| formula | symmetry | functional | result | experiment |
|---|---|---|---|---|
| KNaTiGeO5 | P4/nmm | r²SCAN | theoretical density 3.53 g/cm³; energy relative to competing phases 21 meV per atom; atomization energy per atom 5.15 eV/atom | - |
| KY6O6 | I4/mmm | r2SCAN+rVV10 | theoretical density 3.52 g/cm³; energy relative to competing phases 96 meV per atom; atomization energy per atom 6.31 eV/atom; density of states at the Fermi energy 0.37 per eV per atom | - |
| Cu₃MoAsSe₃ | Imm2 | r²SCAN | theoretical density 5.71 g/cm³; atomization energy per atom 3.78 eV/atom | - |
| HfTi₂C₂Bi₂ | R-3m | r²SCAN | theoretical density 9.32 g/cm³; energy relative to competing phases -19 meV per atom; atomization energy per atom 5.80 eV/atom; density of states at the Fermi energy 0.29 per eV per atom | - |
| RhBi₃ | Im-3 | r2SCAN+rVV10 | theoretical density 10.74 g/cm³; energy relative to competing phases 1 meV per atom; atomization energy per atom 3.51 eV/atom; density of states at the Fermi energy 0.06 per eV per atom | RhBi3 (β): density 11 g/cm³ (metastable phase, X-ray) |
| W₃Ga₂Si₄ | I4/mmm | r2SCAN+rVV10 | theoretical density 10.63 g/cm³; energy relative to competing phases 71 meV per atom; atomization energy per atom 5.79 eV/atom; density of states at the Fermi energy 0.45 per eV per atom | - |
| TaWS | P4/nmm | vdW-DF3-opt2 | theoretical density 13.45 g/cm³; energy relative to competing phases 211 meV per atom; density of states at the Fermi energy 0.68 per eV per atom | - |
| Pt₂ZrAl | P6₃/mmc | r²SCAN | theoretical density 12.31 g/cm³; atomization energy per atom 6.39 eV/atom; density of states at the Fermi energy 0.571 per eV per atom | - |